HISS gives Hf₄NbMoC₆ in C2/m, #12 (remark: doubtful: the cell and its end members may not have kept one structure) an energy of mixing from Hf2NbC3 and Hf2MoC3 in the P-3m1 structure of 5.352 meV/atom.